First-principles data

r2SCAN meta-GGA gives K substituting for Rb in Rb2NaFeF6 in Fm-3m (1 in 8) a total magnetic moment per cell of 20 μ_B and a maximum site-projected spin moment of 4.260 μ_B. DFT (PBE) gives O_F in chromium fluoride CrF2 in P21/c, #14 (6.25% O doping, -1.2% biaxial strain in the (100) plane) a total magnetic moment per cell of 31 μ_B and a maximum site-projected spin moment of 4.045 μ_B. PBEsol+D3 predicts that neutral V_Cd in ordered CdSe0.75S0.25 in P-43m, #215 (calculated in a cell of 32 atoms) (remark: doubtful: the moment doesn't fit the electron count, so bands are partly filled on this k-mesh) has a total magnetic moment per cell of 0.860 μ_B and a maximum site-projected spin moment of 0.127 μ_B. MS2 gives Ge_P in a sheet of P (1 of 32 replaced) a total magnetic moment per cell of 1 μ_B and a maximum site-projected spin moment of 0.135 μ_B. rSCAN predicts that In_Si (site 2 of 4) in CGe5Si6 in Pmm2, #25 (1 of 12 replaced) (remark: doubtful) has a total magnetic moment per cell of 0.010 μ_B and a maximum site-projected spin moment of 0.001 μ_B. r2SCAN meta-GGA predicts that neutral V_N in wurtzite BN (calculated in a cell of 48 atoms) has a total magnetic moment per cell of 1 μ_B. r2SCAN meta-GGA gives a neutral Al vacancy (5-fold site) in GaAlGeO5 in Pc (32-atom cell) a total magnetic moment per cell of 3 μ_B and a maximum site-projected spin moment of 0.564 μ_B. DFT (PBE) gives Zn_In (site 1 of 3) in indium gallium aluminum nitride In3Ga2AlN6 in P3m1, #156 (doped with 16.7% zinc) (remark: doubtful) a total magnetic moment per cell of 0.204 μ_B and a maximum site-projected spin moment of 0.062 μ_B.